Simulation summary

ordered Cd₀.₆Zn₀.₄Te (I-4m2); PBEsol; lowest optical phonon at the zone centre (negative if imaginary) 30.54 cm⁻¹
Sc3S2 (R-3c); SevenNet-0 (machine-learned potential); lowest optical phonon at the zone centre (negative if imaginary) 77.11 cm⁻¹
NiHfAs₂ (Pnma); SevenNet-0 (machine-learned potential); lowest optical phonon at the zone centre (negative if imaginary) 33.61 cm⁻¹
Ta₃W₃Mo₂ (Immm); EAM (force field); lowest optical phonon at the zone centre (negative if imaginary) 76.04 cm⁻¹
BaCaBiBr (R-3m); PET-MAD-S 1.6 (machine-learned potential); lowest optical phonon at the zone centre (negative if imaginary) 40.17 cm⁻¹
LaRuNAs (P4/nmm); PBEsol; lowest optical phonon at the zone centre (negative if imaginary) 84.26 cm⁻¹
BaPt₂InSn (P2₁/m); SevenNet-0 (machine-learned potential); lowest optical phonon at the zone centre (negative if imaginary) 31.26 cm⁻¹
ScHfN₂ (R-3m); PBEsol; lowest optical phonon at the zone centre (negative if imaginary) 186.6 cm⁻¹
Sc₃ZnN (Cmcm); MACE-MPA-0 (machine-learned potential); lowest optical phonon at the zone centre (negative if imaginary) 92.07 cm⁻¹
Pd₃AuZn₄ (P4/mmm); PBEsol; lowest optical phonon at the zone centre (negative if imaginary) 54.01 cm⁻¹
Ca₆IrAg₅ (Cmmm); MACE-MPA-0 (machine-learned potential); lowest optical phonon at the zone centre (negative if imaginary) 32.05 cm⁻¹
RhPt₈Pd₂ (C2/m); PBEsol; lowest optical phonon at the zone centre (negative if imaginary) 81.86 cm⁻¹
Hf3ZrFe4 (P4/mmm); MACE-MPA-0 (machine-learned potential); lowest optical phonon at the zone centre (negative if imaginary) 54.27 cm⁻¹
Mg₂TaN₃ (C2/c); SevenNet-0 (machine-learned potential); lowest optical phonon at the zone centre (negative if imaginary) 98.75 cm⁻¹
LaRuIrB2 (I-4m2); PET-OMat-S (machine-learned potential); lowest optical phonon at the zone centre (negative if imaginary) 88.32 cm⁻¹
Ca₃IrIn₃Ge₂ (P-62m); PET-OMAD-S (machine-learned potential); lowest optical phonon at the zone centre (negative if imaginary) 86.00 cm⁻¹